First-principles data

Compound & Case & Functional & Remark & IR intensity per cell from the dynamic dipole normal to the surface [km/mol] \\
\hline
low-cristobalite SiO$_2$(101) (single-silanol coverage: 4.9 nm⁻²) & band of the rock of CH2 bonded to C and Mo (mixed with the rock of CH3 bonded to C; one mode per cell) at the reacting site after the step O-MoCl4* + BEt3 → O-MoEtCl3* + BEt2Cl (earlier: MoCl5 binds at O-H and loses Cl as HCl), in-plane cell area of 1.6 nm² & PBEsol & not checked against measurements; the product may have lower forms & 0.0 \\
bare Ru(0001) & band of the antisymmetric C-H stretch of CH2 bonded to C and Zn (mixed with the antisymmetric C-H stretch of CH3 bonded to C; one mode per cell) at the reacting site before the step ZnEt* → Zn* + Et* (earlier: ZnEt2 dissociates at its bond to Et), 1.0 nm² cell & r2SCAN+rVV10 & not checked against measurements & 0.1 \\
OH/H-terminated Si(100)-(2×1) (one of each per dimer, all OH on the same side of the dimer row) & band of the Si-O stretch of OH bonded to Hf and Si (one mode per cell) at the reacting site after the step O-H* + HfCl4 → O-HfCl3* + HCl, in-plane cell area of 1.2 nm² & rev-vdW-DF2 & not checked against measurements; the product may have lower forms & 32 \\
InGaZnO$_4$ (amorphous, surface OH: 6.9 nm⁻²) & band of the In-O stretch of OH bonded to Ga and In (mixed with the bend of OH bonded to Ga and In; one mode per cell) at the reacting site before the step O-H* + O-AlCl2* → (O)2AlCl* + HCl (earlier: AlCl3 monomer binds at O-H and loses Cl as HCl), in-plane cell area of 1.2 nm² & PBEsol & not checked against measurements; one small patch, and a learned potential made the glass; other bonds also changed, which the equation doesn't show; less sure, as it couples to atoms that were held & 0.6 \\
adsorbate-free Mo(110) & band of the rock of CH3 bonded to C (the 2nd highest in wavenumber of 3 such; one mode per cell) at the reacting site after the step AlMe2(OiPr) → AlMe(OiPr)* + Me*, in-plane cell area of 1.1 nm² & r2SCAN+rVV10 & not checked against measurements; the product may have lower forms & 1.6 \\
amorphous Si$_3$N$_4$ with 4.3 NH$_2$/nm² and 4.3 NH/nm² & band of the N-H stretch of hydrogen-bonded NH bonded to two Si (one mode per cell) at the reacting site before the step N-H* + Hf(NMe2)4 → N-Hf(NMe2)3* + HNMe2, in-plane cell area of 1.2 nm² & PBEsol & not checked against measurements; one small patch, and a learned potential made the glass & 38 \\
θ_O = 0.5 ML on W(110), threefold hollow sites, (2×1) & band of the antisymmetric deformation of CH3 bonded to N (mixed with the umbrella of CH3 bonded to N; 4 modes per cell) at the reacting site after the step SiMe3(NMe2) → SiMe3* + NMe2*, in-plane cell area of 1.1 nm² & PBEsol & not checked against measurements; the product may have lower forms & 1.9 \\
hydroxylated monoclinic HfO$_2$(-111) with terminal and bridging OH densities of 2.3 and 2.3 nm⁻² respectively & band of the antisymmetric Hf-O stretch of O bonded to three Hf and Ru (the higher in wavenumber of 2 such; one mode per cell) at the reacting site after the step O-H* + RuCp2 → O-Ru(C5H5)* + CpH, in-plane cell area of 1.3 nm² & PBEsol & not checked against measurements; the product may have lower forms; less sure, as it couples to atoms that were held & 18 \\